Computed values

Within r2SCAN, ScYSi<sub>3</sub> (Cmcm, No. 63) is found to have a calculated band gap of 0.00 eV.